First-principles data

At the r2SCAN level, an additional aluminum atom in the amorphous GeSe₂ matrix (charge state +3, ground-state site in each structural model, averaged over models) (remark: a learned potential made the glass; the guest binds to a flaw of the glass in some cells) shows a Bader charge of Al of 2.23 e and a total spin moment of the cell of 0.0 μB. At the RPBE//r2SCAN+rVV10 level, a neutral Al atom on C's site in H-passivated diamond(110) (1.07 nm² surface cell) (remark: r2SCAN+rVV10 missed its lab check; includes a rearrangement of the surface) shows an E_seg (atomic layer 5 → 2, negative = favorable) of -1.47 eV. At the ωB97M-V//r2SCAN+rVV10 level, the etch step (*Cl)(*PCl)InCl2 → the surface without it + InCl3(g) (InCl3 leaving; once the site has reacted with 3 Cl2) on (110)-oriented InP with a clean surface (1.47 nm² surface cell) (remark: not checked against measurements) shows a reaction energy to the separated products of 1.65 eV and an E_des of the gaseous product of 1.65 eV. According to r2SCAN+rVV10, initially bare Si0.5Ge0.5(100), with buckled dimers (p(2×2)), after adsorbing 4.9 H per nm² (1.23 nm² cell) (remark: one random arrangement of the alloy; this method missed its lab check on level shifts) has a vacuum-level shift ΔE_vac from the unmodified surface, with the slab-interior potential as reference of -0.23 eV. At the r2SCAN level, an O atom (bonded to 1 In and 3 Zn; 2.55 Å from the defect) at interstitial H (charge -1; as H on metal; nearest metals Zn at 1.6 Å, In at 1.8 Å, Zn at 2.3 Å, Zn at 3.3 Å and In at 3.4 Å) in amorphous indium-zinc oxide (1:2 In:Zn) (remark: not checked against measurements; a learned potential made the glass; usually not the lowest form at this charge; without the cell's charged background, about 0.2 eV higher per unit of positive charge; with the core hole its sign may differ) shows an initial-state O 1s core-level binding energy shift relative to the O average in the defect-free film of 0.01 eV and an O 1s BE shift (initial state only, same atom, defective minus pristine) of 0.08 eV. According to r2SCAN+rVV10 on rev-vdW-DF2 geometries, an ordered monolayer of the thiol C12H26S (R-SH → RS* + ½ H2, R = dodecyl) on bare Ni(111) (5.5 molecules per nm², 2 per cell) (remark: not checked against measurements; uncertain by about 0.2 μB; not fully relaxed) has a ΔM_spin of the FM slab upon adsorption of -0.3 μB per molecule. At the r2SCAN level, N on O's site in cubic Sc2O3 (space group Ia-3) (net spin 1 μB at charge +2 and 0 μB at charge +1) (remark: such energies were too low in their lab check) shows a vertical emission energy for radiative electron capture at charge state +2 of 2.13 eV and an E_opt (vertical), hole photoionization to the valence band from charge +2 of 2.31 eV. At the RPBE//r2SCAN+rVV10 level, the reaction OH* + MeOH → OMe* + H2O (surface group's replacement) on hydroxylated wz-ZnO(0001) with 5.6 bridging OH per nm² (1.08 nm² surface cell) (remark: not checked against measurements; the polar slab has an unscreened field; the product isn't quite the equation's) shows a ΔE_rxn from the separated reactants to the separated products of 0.14 eV, a reaction energy ΔE, separated reactants → adsorbed products (before desorption) of -0.61 eV and a product desorption energy of 0.75 eV.